Calculated properties

When a Ni adatom on Rh(100) is calculated with DFT-PBEsol (remark: the same calculation in r2SCAN+rVV10 missed its lab check on barriers), the hopping diffusion barrier E_hop along the lowest-barrier direction is 0.835 eV and the E_exch, barrier for swapping with a top-layer atom is 1.358 eV.

When the band of the bend of OH bonded to Si (mixed with the motion of the slab's own bonds; Si-O stretch of OH bonded to Si; the 2nd highest in wavenumber of 3 such; one mode per cell) at the reacting site before the step O-H* + SiMe3(NEt2) → O-SiMe2(NEt2)* + CH4 on amorphous SiO2 with 4.1 OH/nm² (supercell cross-section 1.5 nm²) is calculated with r2SCAN+rVV10 (remark: not checked against measurements; one small patch, and a learned potential made the glass; less sure, as it couples to atoms that were held), the surface-normal component of the infrared intensity per cell is 62 km/mol.

We ran RPBE//r2SCAN+rVV10 on the etch step (*Ge)GeI3 → *GeI + GeI2(g) (GeI2 leaving; once the site has reacted with 2 HI) on Ge(100)-(2×1), with one H on each dimer atom (1.28 nm² cell) (remark: r2SCAN+rVV10 missed its lab check on barriers) and found that its energy barrier is 0.48 eV and its overall energy barrier (largest increase from any state to a subsequent one, including desorption) is 0.48 eV.

We ran RPBE on rescaled r2SCAN geometries on F trapped at a vacancy of N in TiTaN2 (I41/amd) (F next to 3 Ta and 3 Ti and 12 N, including the vacancy's formation, F taken from HF with release of H2, removed N referred to the pure element) (remark: not checked against measurements; the real crystal is probably full of vacancies, unlike this ideal one) and found that its solution energy E_sol excluding zero-point energy is 2.36 eV and its solution energy E_sol with r²SCAN ZPE is 2.29 eV.

When (Mg, Ge)-codoped AlN in the rocksalt structure (16.7% and 16.7% of cation sites, respectively) (zero stress, one Al32Mg8Ge8N48 special quasirandom structure (SQS)) is calculated with r2SCAN+rVV10 (remark: this method missed its lab check), the energy difference from the wurtzite phase, E − E_wurtzite is 331.5 meV per formula unit.

We ran r2SCAN+rVV10 on a short-circuited Mo(110)/Hf0.5Zr0.5O2(001)/Mo(110) capacitor with a polar Pca2_1 film (8 cation planes thick, ordered alloy, bcc Mo strained to fit the film, abrupt single-domain model, polarization counted from cubic fluorite, with Sc in place of all the outermost cations and 1/2 O removed for each outermost cation at its top interface, polarized toward the top interface, at the interface that the polarization points away from) (remark: not checked against measurements; the film became distorted at an interface) and found that its number of contacts per unit area between film O and electrode Mo atoms is 18.9 per nm², its minimum distance between O in the film and Mo in the electrode is 2.07 Å, its interatomic distance averaged over O(film)···Mo(electrode) contacts is 2.19 Å, its number of contacts per unit area between film Hf and electrode Mo atoms is 12.6 per nm², its minimum distance between Hf in the film and Mo in the electrode is 2.93 Å and its interatomic distance averaged over Hf(film)···Mo(electrode) contacts is 3.39 Å.

When a Ga atom (with a share of the trapped electrons; neighbours O at 1.94, 1.95 and 1.95 Å; nearest metal Zn at 2.35 Å; 2.52 Å from the defect) at interstitial H (charge -1; as a hydroxyl; nearest metals Ga at 2.5 Å, Zn at 2.6 Å, Zn at 2.7 Å, Ga at 2.7 Å and Ga at 3.6 Å) in amorphous oxide of Ga and Zn in the atomic ratio 1:1 is calculated with DFT-r2SCAN (remark: not checked against measurements; a learned potential made the glass; metals trap two of the electrons; includes a lasting rearrangement of the glass; without the cell's charged background, about 0.2 eV higher per unit of positive charge; with the core hole its sign may differ), the Ga 1s BE shift (initial state only) vs. mean Ga BE of the defect-free film is 0.22 eV and the initial-state Ga 1s core-level shift (CLS) from the same atom's binding energy in the pristine structure is 0.40 eV.

When an ordered monolayer of the alcohol C4H10O (R-OH → RO* + H*, R = butyl, H* on a surface anion) on uncoated hexagonal La2O3 (0001) (coverage 3.74 molecules nm⁻², 2 per surface cell) is calculated with optB88-vdW on rev-vdW-DF2 geometries (remark: this kind of calculation missed its lab check; such changes were mostly too negative; includes a rearrangement of the surface), the work function shift ΔΦ on coating (vacuum-level step, excluding band bending) is -1.26 eV.

We ran DFT-r2SCAN on an excess bromine atom in a-MoN (in one cell, at the most stable site, with nearby atoms Mo 2.63, Mo 2.63, Mo 2.72, N 2.98, N 3.00 Å away) (remark: a most stable site has a host atom moved to another place, and a lower one may have been missed; a learned potential made the glass) and found that its partial charge on bromine from Bader analysis is -0.53 e, its approximate partial volume of Br is 7.1 Å^3 and its maximum host-atom displacement (N atom) is 3.07 Å.

We ran rev-vdW-DF2 on SiHCl2 adsorbed on Si-terminated IrSi(011) (axes b < a < c) precovered with 2.5 CH2CHCH2 per nm² (1.57 nm² cell) (remark: this method missed its lab check on clean surfaces; an adsorbed state may be short-lived) and found that its E_ads − E_ads(clean surface), positive if weaker is 0.47 eV.

We ran harmonic transition-state theory on r2SCAN+rVV10//rev-vdW-DF2 on the surface reaction Ru(acac)2(CO)2* -> Ru(acac)(CO)2* + acac* on the (0001) surface of Ru precovered with 5.7 NH per nm² (1.59 nm² cell, acac: acetylacetonate) (remark: the same calculation in rev-vdW-DF2 missed its lab check on clean surfaces' barriers; DFT didn't follow the whole path; may be too fast, as any rise to the separated fragments isn't counted) and found that its log10 of the forward rate constant in s⁻¹ at 200 °C is 3.8, its log10 of the forward rate constant in s⁻¹ at 300 °C is 5.6 and its log10 of the forward rate constant in s⁻¹ at 400 °C is 6.9.

We ran DFT-PBEsol on the Si→Mn substitution at the coincident-site-lattice interface of C54 TiSi2(001) and Ru(0001) (one impurity atom per 0.79 nm², supercell of 1:3 surface unit cells, 29.9° in-plane rotation, 2% and 1.4% strain applied to ruthenium, indexed with a < b < c) (remark: the same calculation in r2SCAN missed its lab check; an idealized interface, with no sites tried inside the Ru; the conductor would break within itself first) and found that its ΔW_sep per solute atom (Rice-Wang), solute on the TiSi2 fracture surface, negative for embrittlement is -0.59 eV.